DFT results

1. LiBaHgF6 (P312, No. 149): r²SCAN spin wave stiffness 191 meV Å², exchange stiffness 0.52 pJ/m